Task: estimate the PBEsol result for the band of the bend of OH bonded to Si (mixed with the Si-O stretch of OH bonded to Si; motion of the slab's own bonds; the 5th highest in wavenumber of 6 such; one mode per cell) at the reacting site before the step Si-O-H* + HfCl4 → Si-O-HfCl3* + HCl (earlier: SiCl4 binds at O-H and loses Cl as HCl, then H2O replaces the grafted group's Cl with OH, releasing HCl (three times)) on OH-terminated α-cristobalite SiO2(101) with 4.9 single Si-OH groups per nm² (1.6 nm² cell) (remark: such values missed their lab check in r2SCAN+rVV10).
Answer: harmonic vibrational frequency 944 cm^-1